First-principles data

Q: What does DFT (PBEsol) give for O-deficient orthorhombic Pca2_1 Hf0.5Zr0.5O2 with uncompensated vacancies on 1.56% of the O sites ((001) film at -2% biaxial strain, one quasi-random Hf16Zr16O63 cell, single domain, axis 1 the long one and 3 along the polarization as counted from fluorite) (remark: not checked against measurements)?
A: The elastic constant C44 is 89 GPa, the elastic constant C55 is 99 GPa and the elastic constant C66 is 145 GPa.

Task: estimate the transition-state theory on HSE06-D3(BJ)//r2SCAN+rVV10 result for the reaction RuO4 → RuO4* (in which the surface's Si-N bond parts) at a full inhibitor layer of 1,2,4-triazole (bound by triazole + NH2* → C2H2N3* + NH3; 3.4 per nm²), less one molecule per cell, on amorphous Si3N4 film surface with NH2 and NH site densities of 4.3 and 4.3 nm⁻², respectively (1.16 nm² cell, gas at 10 Pa) (remark: not checked against measurements; from a constrained structure, not a true saddle; its edge-sharing tetrahedra may be unusually reactive; one patch of a glass that a learned potential made; the slab has a lower form; with estimated vibrations).
Answer: log10 of the rate constant of the reaction from the adsorbed state in s⁻¹ (250 °C) -15.8